Compound; Symmetry; Case; Functional; Remark; Result
orthorhombic ordered Sn0.25Ge0.25Si0.5O2; Imm2, #44; -; rigid-ion Morse (force field); -; highest zone-centre vibration of the computed cell 1025 cm⁻¹
B3 beryllium sulfide; -; -; PBE; -; highest zone-centre vibration of the computed cell 650.7 cm⁻¹
orthorhombic Nb2 O8 Ru1 Ti1; C222, #21; -; PBEsol; -; highest zone-centre vibration of the computed cell 792.5 cm⁻¹
BaSrTe4O12; Amm2; -; MACE-MPA-0 (machine-learned potential); -; highest zone-centre vibration of the computed cell 767.6 cm⁻¹
tetragonal ordered GaSb0.5As0.25P0.25; P-42m, #111; -; LDA; -; "highest zone-centre vibration of the computed cell 324.9 cm⁻¹; energy of mixing from Ga4As3P and Ga4Sb3P in the P-43m structure 18.08 meV/atom"
AlGa3Sb2As2; Fmm2; -; PBE; -; "highest zone-centre vibration of the computed cell 306.3 cm⁻¹; energy of mixing from Al2SbAs and Ga2SbAs in the P-4m2 structure 3.227 meV/atom"
hcp aluminum; P63/mmc, #194; -; MACE-MPA-0 (machine-learned potential); -; highest zone-centre vibration of the computed cell 251.9 cm⁻¹
rutile zinc fluoride; -; -; PBEsol; -; highest zone-centre vibration of the computed cell 507.3 cm⁻¹
luzonite-type In0.25Ga0.75N; -; -; PET-OMat-S (machine-learned potential); -; "highest zone-centre vibration of the computed cell 628.2 cm⁻¹; energy of mixing from InN and GaN in the F-43m structure 42.00 meV/atom"
hexagonal Li2 O1 S1; P63mc, #186; -; MACE-MPA-0 (machine-learned potential); -; highest zone-centre vibration of the computed cell 718.0 cm⁻¹
Pb4HfZrTi2O12; I4mm; -; MACE-MPA-0+D3(BJ) (machine-learned potential); -; "highest zone-centre vibration of the computed cell 817.9 cm⁻¹; energy of mixing from Pb2ZrTiO6 and Pb2HfTiO6 in the P4mm structure 0.737 meV/atom"
cubic ordered CdSe0.75S0.25; P-43m, #215; -; PET-OMAD-S (machine-learned potential); -; "highest zone-centre vibration of the computed cell 252.5 cm⁻¹; energy of mixing from CdSe and CdS in the F-43m structure 3.763 meV/atom"
tetragonal O12 Pb4 Sn1 Ti1 Zr2; I4mm, #107; -; MACE-MPA-0+D3(BJ) (machine-learned potential); -; highest zone-centre vibration of the computed cell 795.6 cm⁻¹
orthorhombic ordered Hf0.5Ti0.5GeO4; C222, #21; -; PBE; -; highest zone-centre vibration of the computed cell 810.1 cm⁻¹
cubic ordered Al0.75Ga0.25P; P-43m, #215; -; PBEsol; -; "highest zone-centre vibration of the computed cell 433.7 cm⁻¹; energy of mixing from AlP and GaP in the F-43m structure 3.125 meV/atom"
orthorhombic ordered Na0.75Li0.25CuO; Imm2, #44; -; MACE-MPA-0 (machine-learned potential); -; highest zone-centre vibration of the computed cell 589.9 cm⁻¹
KBr; Pm-3m; -; PBEsol; -; highest zone-centre vibration of the computed cell 116.1 cm⁻¹
monoclinic ordered Na0.75Li0.25NbO3; C2, #5; -; PBEsol; -; highest zone-centre vibration of the computed cell 786.2 cm⁻¹
tetragonal ZnAs2 (zinc diarsenide); I4122, #98; -; PET-OMat-S (machine-learned potential); -; highest zone-centre vibration of the computed cell 253.8 cm⁻¹
AlGaO3; R3c; -; r²SCAN; -; "highest zone-centre vibration of the computed cell 728.7 cm⁻¹; energy of mixing from Al2O3 and Ga2O3 in the R-3c structure 5.397 meV/atom"
4H-silver; P63/mmc, #194; -; EAM (force field); -; highest zone-centre vibration of the computed cell 169.6 cm⁻¹
orthorhombic Pb1 S4 Se2 Sn5; Amm2, #38; -; PBEsol; -; highest zone-centre vibration of the computed cell 192.8 cm⁻¹
rhombohedral Bi1 O3 Ti1; R-3c, #167; -; SevenNet-0 (machine-learned potential); doubtful: it relaxed to a cell whose proportions differ from the given one's by over 8%; highest zone-centre vibration of the computed cell 565.0 cm⁻¹
Sr2HfZrO6; I4/m; -; MACE-MPA-0 (machine-learned potential); -; highest zone-centre vibration of the computed cell 775.0 cm⁻¹
monoclinic La2 O6 Sc1 Y1; Cm, #8; -; MACE-MPA-0+D3(BJ) (machine-learned potential); -; highest zone-centre vibration of the computed cell 549.5 cm⁻¹
Na8Tl2Cl7FBr2; Pm; -; PET-MAD-S 1.6 (machine-learned potential); -; "highest zone-centre vibration of the computed cell 255.3 cm⁻¹; energy of mixing from Na4TlCl4Br and Na4TlF4Br in the R-3m structure 8.539 meV/atom"
cubic B3 In1 N4; P-43m, #215; -; PBEsol; -; "highest zone-centre vibration of the computed cell 991.7 cm⁻¹; energy of mixing from BN and InN in the F-43m structure 700.7 meV/atom"
cubic In1 Sn3; Fm-3m, #225; -; PET-MAD-S 1.6 (machine-learned potential); -; highest zone-centre vibration of the computed cell 91.35 cm⁻¹
ordered HfSTe0.75Se0.25; -; two-dimensional structure; PET-MAD-S 1.6 (machine-learned potential); -; highest zone-centre vibration of the computed cell 292.9 cm⁻¹
orthorhombic Cr1 Mo1 O12 W2; Pmm2, #25; -; PET-MAD-S 1.6 (machine-learned potential); -; highest zone-centre vibration of the computed cell 1038 cm⁻¹
zinc-blende AlP; F-43m; -; PBE; -; highest zone-centre vibration of the computed cell 426.3 cm⁻¹
orthorhombic ordered Zn0.5Cd0.5As2; F222, #22; -; PBEsol; -; "highest zone-centre vibration of the computed cell 254.9 cm⁻¹; energy of mixing from CdAs2 and ZnAs2 in the I4122 structure -2.138 meV/atom"